Within r2SCAN+U+rVV10, ScCrBr6 [P-31c] is found to have an effective mass of holes in the a–b plane of 7.4 m₀ and a hole mass parallel to the c-axis of 6.8 m₀.

FeSn2O2Cl2 [C2/m] was studied in r2SCAN+U+rVV10, where its mh* at 17° from [101] equals 1.6 m₀, its mh* at 10° from [10−1] equals 2.8 m₀ and its b-axis hole effective mass equals 3.3 m₀.

CdInAlTeSe3 [P1] was studied in r2SCAN+rVV10, where its hole effective mass at 18° from the c axis equals 0.21 m₀, its hole effective mass at 8° from the normal to the ac plane equals 1.2 m₀ and its effective hole mass along a direction tilted 19° from the normal to the b–c plane equals 3.2 m₀.

Within r2SCAN+rVV10, RbAg2AsS4 [I-42m] is found to have an effective mass of holes in the a–b plane of 0.56 m₀ and a hole mass parallel to the c-axis of 0.80 m₀.

RbNaUCl6 [P-31c] was studied in r2SCAN+U, where its effective mass of holes in the a–b plane equals 41 m₀.

Within r2SCAN+rVV10, TlScSnS3 [Cmcm] is found to have a hole mass parallel to the c-axis of 0.39 m₀, a hole effective mass along a of 2.4 m₀ and a b-axis hole effective mass of 3.3 m₀.

Ag2PdF7 [C2/c] was studied in r²SCAN, where its hole effective mass at 5° from the c axis equals 3.4 m₀, its b-axis hole effective mass equals 17 m₀ and its effective hole mass along a direction tilted 5° from the normal to the b–c plane equals 27 m₀.

FrRb4F5 [C2/m] was studied in r²SCAN, where its b-axis hole effective mass equals 8.6 m₀ and its hole effective mass at 18° from the c* axis equals 19 m₀.

AuNpO2(TeO3)2 [C2/m] was studied in r2SCAN+rVV10, where its hole effective mass at 9° from the c* axis equals 3.8 m₀, its b-axis hole effective mass equals 7.7 m₀ and its effective mass of holes at 9° to the a-axis equals 13 m₀.

Within r2SCAN+rVV10, BaYAgSe3 [Cmcm] is found to have a hole effective mass along a of 0.38 m₀, a hole mass parallel to the c-axis of 0.92 m₀ and a b-axis hole effective mass of 1.1 m₀.

Within r2SCAN+U+rVV10, Cs2CoI5 [I4mm] is found to have an effective mass of holes in the a–b plane of 0.58 m₀ and a hole mass parallel to the c-axis of 1.0 m₀.

Within r2SCAN+rVV10, K3Y3ZrSe8 [R-3m] is found to have an effective mass of holes in the a–b plane of 0.49 m₀ and a hole mass parallel to the c-axis of 6.7 m₀.

Hf2ON2 [P1] was studied in r²SCAN, where its mh* at 12° from [110] equals 1.1 m₀, its mh* at 20° from [011] equals 2.1 m₀ and its mh* at 21° from [101] equals 4.1 m₀.

Within r²SCAN, potassium neodymium tetraphosphate (KNdP4O12) [C2/c] is found to have a hole mass parallel to the c-axis of 2.4 m₀.

Within r2SCAN+U, KNaFeO3 [C2/c] is found to have a hole mass parallel to the c-axis of 3.0 m₀, a b-axis hole effective mass of 17 m₀ and an effective mass of holes normal to the (100) plane of 36 m₀.

Within r2SCAN+U, MgMnF5 [P-1] is found to have a mh* at 16° from [011] of 4.4 m₀, a mh* at 9° from [01−1] of 13 m₀ and an effective hole mass along a direction tilted 9° from the normal to the b–c plane of 28 m₀.

Li3Mg5PbSb3 [R3m] was studied in r2SCAN+rVV10, where its effective mass of holes in the a–b plane equals 0.32 m₀ and its hole mass parallel to the c-axis equals 38 m₀.

Within r2SCAN+rVV10, K3Pu2SbTe6 [C2/m] is found to have a b-axis hole effective mass of 2.9 m₀, an effective mass of holes at 16° to the a-axis of 3.6 m₀ and a hole effective mass at 16° from the c* axis of 8.6 m₀.

Within r2SCAN+U, FrCr(SeO4)2 [R-3] is found to have an effective mass of holes in the a–b plane of 12 m₀.

Within r²SCAN, ErLu2N3 [P-3m1] is found to have an effective mass of holes in the a–b plane of 0.46 m₀ and a hole mass parallel to the c-axis of 0.47 m₀.

Within r2SCAN+rVV10, Cs3Ag2NpBr9 [P-3m1] is found to have an effective mass of holes in the a–b plane of 2.0 m₀ and a hole mass parallel to the c-axis of 6.0 m₀.

Na2MgMnO4 [P2/m] was studied in r2SCAN+U, where its b-axis hole effective mass equals 1.0 m₀.

MnMoSe4 [P-6m2] was studied in r2SCAN+rVV10, where its effective mass of holes in the a–b plane equals 0.91 m₀ and its hole mass parallel to the c-axis equals 4.5 m₀.

vanadium dioxide (VO2) [Imm2] was studied in r2SCAN+U, where its hole effective mass along a equals 3.4 m₀, its b-axis hole effective mass equals 18 m₀ and its hole mass parallel to the c-axis equals 21 m₀.

Li2PbNpCl8 [P-1] was studied in r2SCAN+rVV10, where its hole effective mass at 4° from the c axis equals 1.1 m₀, its mh* at 21° from [1−10] equals 5.0 m₀ and its mh* at 17° from [110] equals 21 m₀.

Within r2SCAN+rVV10, ZnIn2Te2Se2 [P1] is found to have a mh* at 10° from [01−1] of 0.17 m₀, an effective hole mass along a direction tilted 15° from the normal to the b–c plane of 0.94 m₀ and a hole effective mass at 19° from the normal to the ac plane of 3.5 m₀.

CaCeNb2O8 [I-4] was studied in r²SCAN, where its effective mass of holes in the a–b plane equals 2.7 m₀ and its hole mass parallel to the c-axis equals 2.0 m₀.

LiInThBr6 [P-31c] was studied in r2SCAN+rVV10, where its effective mass of holes in the a–b plane equals 0.94 m₀ and its hole mass parallel to the c-axis equals 0.60 m₀.

Within r²SCAN, Cu2HgSiS4 [Pmn21] is found to have a hole effective mass along a of 0.60 m₀, a hole mass parallel to the c-axis of 1.9 m₀ and a b-axis hole effective mass of 2.4 m₀.

Within r2SCAN+rVV10, C12H12BN8O4PbRe [P-1] is found to have an effective mass of holes at 2° to the a-axis of 2.5 m₀ and a hole effective mass at 13° from the normal to the ac plane of 15 m₀.

FrCaP [P4/nmm] was studied in r2SCAN+rVV10, where its effective mass of holes in the a–b plane equals 4.3 m₀ and its hole mass parallel to the c-axis equals 0.61 m₀.

Ba2RuO3 [Immm] was studied in r²SCAN, where its hole effective mass along a equals 2.1 m₀, its b-axis hole effective mass equals 3.1 m₀ and its hole mass parallel to the c-axis equals 6.2 m₀.